MgTiS3 [P1, No. 1], +2.25% [100]/[010] shear strain by DFT-r2SCAN → strain-induced change in total energy 0.944 meV per atom, shear stress 0.672 GPa